Calculated properties

[RPBE on rescaled r2SCAN geometries] N2TaTi (space group I41/amd), O in an interstitial position (O(i)), under 1 bar each of H2O and H2, if no compound forms (remark: not checked against measurements; the real crystal is probably full of vacancies, unlike this ideal one): base-10 logarithm of the solid solubility of oxygen at 100 °C in atoms per matrix atom = -51.5, base-10 logarithm of the solid solubility of oxygen at 400 °C in atoms per matrix atom = -29.7, base-10 logarithm of the solid solubility of oxygen at 800 °C in atoms per matrix atom = -19.4